With DFT-r2SCAN, we obtain for SrPdS₂ (Cmcm, orthorhombic) (remark: has imaginary modes) a most imaginary phonon frequency of -21 1/cm and an upper limit of the phonon spectrum of 339 1/cm.